First-principles data

According to HSE06 on r2SCAN geometries, a Zn atom (bonded to 4 O; 3.37 Å from the defect) at an O vacancy with one H 2.5 Å away (charge -1; as H on metal; the missing O was bonded to 3 In and 1 Zn; the metals nearest to the vacant site are In at 1.6 Å, In at 1.8 Å, Zn at 2.7 Å, In at 2.7 Å and In at 3.3 Å) in non-crystalline In–Ga–Zn oxide with [In]:[Ga]:[Zn] = 5:1:3 (remark: such values missed their lab check; a learned potential made the glass; metals trap two of the electrons, and in HSE06 such forms are almost never as stable as charge +1) has a C_Q(⁶⁷Zn) of -6.7 MHz. At the r²SCAN level, F on O's site next to Zr on Hf's site in monoclinic HfO2 (P21/c) (charge +1, on the O site with 3 Hf at 2.04 to 2.14 Å) (remark: such values missed their lab check, which had only other elements; the frozen core may make Hf's shifts 10 to 20% too large) shows a Hf 4f EB(defective) − EB(pristine) in the initial-state picture for an atom 2.7 Å from the defect centre of 0.41 eV and a Hf 4f EB(defective) − EB(pristine) in the initial-state picture for an atom 2.8 Å from the defect centre of 0.51 eV. At the r²SCAN level, an O atom (bonded to 1 In and 2 Ga; 3.66 Å from the defect) at an O vacancy holding two H (charge 0; as two H on metals; the missing O was bonded to 1 In and 2 Ga; nearest metals In at 1.9 Å, Ga at 2.0 Å, Ga at 2.5 Å, Ga at 3.2 Å and Ga at 3.6 Å) in non-crystalline In–Ga–Zn oxide with [In]:[Ga]:[Zn] = 2:3:1 (remark: not checked against measurements; a learned potential made the glass; includes a lasting rearrangement of the glass; with the core hole its sign may differ) shows an O 1s XPS binding energy shift (initial-state approximation) referenced to the mean of all O sites in the defect-free film of -0.14 eV and a defect-induced initial-state shift in the O 1s binding energy of the same atom of 0.16 eV. At the optB86b-vdW on r2SCAN geometries level, vacancy-mediated Ti diffusion in Ni2Si (Pnma) (Ni sublattice, paired with V_Ni, lattice parameters b < a < c) (remark: not checked against measurements; activation energies built on it missed their lab check) shows a migration energy along [010] of 1.64 eV, an upper bound on the migration barrier within the (100) plane of 1.81 eV, an upper bound on the 3D migration barrier of 1.83 eV and a highest saddle-point energy for solute jumps, relative to the most stable solute–vacancy pair of 1.18 eV.